GaN (gallium mononitride), gallium-site silver (Ag_Ga), charge +1, spin 3/2, about C3v symmetry, nucleus: Ga with 4 N at 1.94 to 1.95 Å, 6.1 Å from the atom with the most spin, mean of 6 alike by r2SCAN on HSE06 geometries -> ⁶⁹Ga quadrupolar coupling constant C_Q 1.50 MHz, Voronoi spin population of the atom 0.000 electrons
β-gallium sesquioxide, titanium-hydrogen pair (Ti_Ga–H_i), charge +1, spin 1/2, on the Ga site with 6 O at a mean 2.00 Å, about C1 symmetry, nucleus: Ga with 4 O at 1.83 to 1.86 Å, 3.33 Å from the atom with the most spin by DD-PBE0 on HSE06 geometries (remark: the sign means little, as η is near 1) -> ⁶⁹Ga quadrupolar coupling constant C_Q -14.8 MHz